Simulation summary

CsK3S2 (space group P-4m2, #115) | r2SCAN meta-GGA | lowest zone-centre optic mode frequency (negative when imaginary): 57.12 1/cm | lattice thermal conductivity (κ_xx + κ_yy + κ_zz)/3 at room temperature: 0.912 W m-1 K-1 | phonon thermal conductivity perpendicular to the c-axis at room temperature: 0.994 W m-1 K-1 | κ_L,c(300 K): 0.747 W m-1 K-1 | κ_l,avg (300 K, no isotope scattering): 0.913 W m-1 K-1
Fe6PbSi (space group P4/mmm, #123) | DFT (PBEsol) | lowest zone-centre optic mode frequency (negative when imaginary): 91.18 1/cm